| formula | symmetry | system | observed | method | result |
|---|---|---|---|---|---|
| tetragonal Hg₂SnS₄ (mercury tin sulfide) | P4̄2m | - | - | r2SCAN+rVV10 | calculated E_g^dir 1.03 eV |
| monoclinic TiMoO₄F₂ | P2₁/m | - | - | r2SCAN+rVV10 | volume per atom 11.9 A^3/atom |
| trigonal Cu₅MoO₄ (copper molybdenum oxide) | P3̄ | - | - | r2SCAN | density 5.89 g/cm^3; decomposition energy (negative if stable) 158 meV/atom; cohesive energy per atom 4.48 eV/atom; DOS at E_F 0.08 per eV per atom |
| triclinic Fe₁₃Si₂ (iron silicide) | P1̄ | (101̄) surface | - | r2SCAN | WF 4.14 eV |
| Mn3Rh4O11H | P-6m2 | - | - | r2SCAN | volume per atom 10.1 A^3/atom |
| orthorhombic ScAlO₃ (scandium aluminum oxide) | Cmcm | - | - | r2SCAN | formation energy per atom -3.51 eV/atom |
| monoclinic ZnAl₂Si₂ (zinc aluminum silicide) | C2/m | - | - | r2SCAN | density 3.34 g/cm^3; decomposition energy (negative if stable) 47 meV/atom; cohesive energy per atom 3.55 eV/atom; DOS at E_F 0.21 per eV per atom |
| Cu4FeTiO6 | C2/m | - | - | r2SCAN+U | calculated E_g 1.28 eV |
| rhombohedral Bi₂GeTe₄ | R3̄m | - | density 7.512 g/cm³ (trigonal, X-ray density) | vdW-DF3-opt2 | density 7.35 g/cm^3; decomposition energy (negative if stable) 4 meV/atom |
| cubic Cu₃Cd₂Mn₃Tc₈O₂₄ | Pm3̄ | - | - | r2SCAN+U | stabilisation energy of non-collinear magnetic order with respect to the lowest-energy collinear order 10.9 meV per magnetic atom; non-collinear energy gain ΔE at fixed cell and atomic positions 12.7 meV per magnetic atom; energy gain of noncoplanar order over the lowest coplanar or collinear state 0.0 meV per magnetic atom; energy gain of the lowest magnetic state found (collinear or noncollinear) over the trial's own order 10.9 meV per magnetic atom; angle between the closest noncollinear magnetic moments 114 degrees; net moment per magnetic atom from an unconstrained noncollinear calculation 0.61 μB |
| tetragonal BaSr₂Tc₂O₇ (barium strontium technetium oxide) | I4/mmm | - | - | HSE06 | calculated E_g 2.98 eV |
| hexagonal delafossite CuScO₂ | - | no spin | - | r2SCAN | density 4.59 g/cm^3; cohesive energy per atom 5.99 eV/atom |